Within r²SCAN, the vanadium silicide VSi (space group P2$_1$3, #198) is found to have an energy of formation of -0.45 eV/atom.

Cu$_2$CaGeTe$_4$ (space group I$\bar{4}$2m, #121) was studied in GGA-PBEsol (remark: doubtful: differences from other cells or methods may come from unequal k-meshes, smearings or other settings; without LO-TO splitting), where its top optical phonon equals 223 cm-1.

Within DD-RSH-CAM, Sb$_2$O$_2$S (space group P2$_1$/m, #11) is found to have a calculated band gap of 3.46 eV.

the indium gallium aluminum phosphide InGa$_3$Al$_2$P$_6$ (space group P3m1, #156) was studied in M05-2X, where its calculated band gap equals 3.87 eV.

Within HSE06+D3(BJ), the hafnium zirconium selenide Hf$_2$ZrSe$_6$ (space group R$\bar{3}$, #148) is found to have a calculated smallest direct gap of 1.671 eV.

Within r2SCAN+D3(BJ), the tantalum tungsten vanadium sulfide TaWV$_2$S$_8$ (space group Pmm2, #25) (biaxial ε$_∥$ = +2.4%, (010) plane) is found to have a lattice constant a of 3.293 Å, a lattice constant b of 12.05 Å, a lattice constant c of 5.709 Å, a density of 5.299 g/cm³, a mean distance to the nearest neighbour of 2.407 Å and a shortest distance from V to its first shell of neighbours of 2.381 Å.

Within MACE-MPA-0 (machine-learned potential), the Ca-Ag compound Ca$_3$Ag (space group P$\bar{6}$m2, #187) (remark: without LO-TO splitting) is found to have a top optical phonon of 146 cm-1.

Ti$_3$S$_2$Se$_3$Te (space group P3m1, #156) was studied in r2SCAN-L (remark: doubtful: it includes the strain energy of another functional's geometry), where its energy of formation equals -1.24 eV/atom.

Sc3Se (space group Cmcm) was studied in PET-OMAD-S (machine-learned potential), where its shear modulus (Hill average) equals 40.20 GPa, its Young's modulus (Hill average) equals 100.4 GPa, its Poisson's ratio (Hill average) equals 0.249, its longitudinal speed of sound in a polycrystal equals 5.271 km/s, its transverse speed of sound in a polycrystal equals 3.046 km/s and its elastic Debye temperature equals 367.9 K.

Within GGA-PBEsol, Zr2WMo3N6 (space group P312) (remark: without LO-TO splitting) is found to have a top optical phonon of 608 cm-1.

Within r2SCAN+SOC, the Ca-Pd-Au compound Ca$_2$Pd$_3$Au (space group R$\bar{3}$m, #166) is found to have a volume of 19.3 Å³/atom.

B$_2$NP (space group P$\bar{4}$m2, #115) was studied in LDA (VWN), where its mean electron mass equals 0.28 m_e.